crystal & symmetry & case & theory & remark & result \\
\hline
Si0.5Ge0.5(100)-(2×1), with one H on each dimer atom & - & etch step (*Si)2Ge(OH)2 + H2O(g) → (*Si)Ge(OH)3 + *SiH (H2O breaking the Ge-Si back bond; once the site has reacted with 1 H2O), at the Ge that starts bonded to O at 1.79, O at 1.80, Si at 2.40 and Si at 2.41 Å, whose 2.41 Å bond breaks, 1.22 nm² cell & HSE06-D3(BJ)//r2SCAN+rVV10 with a CCSD(T) cluster correction & not checked against measurements; one random arrangement of the alloy & E$_{ads}$ = E(surface + reactant) − E(surface) − E(reactant) -0.45 eV; product energy relative to the separated reactants -0.02 eV \\
bond-cleaving attack of HF on the Si–O bond of the Si cluster model SiH$_{2}$(SiH$_{3}$)-OH in water & - & 3 further explicit waters, etchant at 1 mol/L, associative path & PBE0-D3(BJ)/SMD//B3LYP-D4 & this method missed its lab check; in ωB97M-V/SMD it lies below a neighboring minimum, so is no barrier from that side & Gibbs activation energy ΔG‡ of TS1 measured from the separate reactants (2 H transfers with formation of the Si-F bond, 25 °C) 54.2 kJ/mol; G$_{rel}$ of the 2nd TS (2 H transfers, T = 25 °C, zero at isolated reactants) 51.8 kJ/mol \\
hydroxylated bixbyite Y$_{2}$O$_{3}$(111) with 3.1 bridging OH/nm² & - & reaction O-H* + HfCl4 → O-HfCl3* + HCl (first ligand exchange), 1.94 nm² cell & r2SCAN+rVV10 & not checked against measurements & adsorption energy before reaction, E(adsorbed) − E(separated) -3.66 eV \\
β-Si3N4 & P63/m & C on N's site next to a vacancy of N, charge -1, spin 1/2, on the N site with 3 Si at a mean 1.73 Å and the N site with 3 Si at a mean 1.74 Å, about Cs symmetry, nucleus: N with 3 Si at 1.72 to 1.78 Å, 4.55 Å from the atom with the most spin & DD-PBE0 on HSE06 geometries & - & a$_{iso}$(¹⁴N) 17.9 MHz; b(¹⁴N) in A∥ = a + 2b 2.52 MHz; C$_{Q}$(¹⁴N) -2.31 MHz; atomic spin population (Voronoi partitioning) 0.051 electrons \\
MoP & P$\bar{6}$m2, No. 187 & copper atom occupying a molybdenum lattice site, rich limits set by the pure elements or spontaneous vacancies, ignoring other compounds & r²SCAN & not checked against measurements & solution energy of Cu under Mo-rich conditions, relative to bulk Cu 2.44 eV; solution energy of Cu under P-rich conditions, relative to bulk Cu 1.03 eV \\
Al & Fm$\bar{3}$m, No. 225 & in shear on (111) along [1-10], other stresses relaxed & r²SCAN & not checked against measurements; approximate; only a few wavevectors were tested & ideal strength (true stress, limited by phonon instability) 4.49 GPa; engineering shear strain at the onset of instability 15.2 % \\
F at the coherent Ir(111)/Ru(0001) interface & - & most stable interstitial site, one solute atom per 0.77 nm², matched at 1:1 surface cells, rotated by 0°, Ru strained by 0.5% and 0.5% & r²SCAN & not checked against measurements; an idealized interface, with no sites tried inside the Ru & ΔE$_{seg}$ (bulk Ir substitutional reference, negative = exothermic segregation) 1.49 eV \\
oxidative attack of aqueous HO$_{2}$⁻ on the Si–H bond of SiH$_{2}$F-H & - & 3 further explicit waters, etchant at 1 mol/L, multistep oxidation & PBE0-D3(BJ)/SMD//B3LYP-D4 & this method missed its lab check & relative Gibbs energy of the pre-reactive complex (25 °C, separated reactants as zero) 29.4 kJ/mol; Gibbs free energy of the intermediate (adduct) relative to the separated reactants at 25 °C -34.7 kJ/mol; TS2 free energy relative to the sum of the isolated reactants (H-O forms as Si-H and O-O break with H transfer, T = 25 °C) 20.1 kJ/mol; ΔG$_{PC}$ relative to isolated reactants (T = 25 °C) -456.9 kJ/mol \\